orthorhombic ordered Sn$_{0.2}$Ge$_{0.7}$Si$_{0.1}$ (Imm2, orthorhombic) / r²SCAN / formation energy 0.05 eV/atom
monoclinic CaSc$_{2}$O$_{4}$ (P2$_{1}$/m, monoclinic) / GGA-PBEsol / formation energy -3.42 eV/atom
Mg6ZnSi (Pm-3) / HSE / formation energy 0.03 eV/atom
orthorhombic PtPd$_{3}$ (Cmmm, orthorhombic) / PET-OMAD-S (machine-learned potential) / formation energy -0.03 eV/atom